## NiSi2 (space group Fm-3m)
optB86b-vdW on r2SCAN geometries results
formation energy from the elements: -0.33 eV/atom
lab value: formation enthalpy = -87 kJ/mol